{"compound": "Hf2SnSSe5", "space_group": "Cm", "system": "sheet, 1 layer", "method": "r2SCAN+D3(BJ)", "calculated smallest direct gap [eV]": 1.157}
{"compound": "Ti2VFe", "space_group": "P4/mmm", "system": "Ta substituting for V, 1 in 8", "method": "LDA", "remark": "doubtful: it includes the strain energy of another functional's geometry", "substitution energy [eV]": 0.03}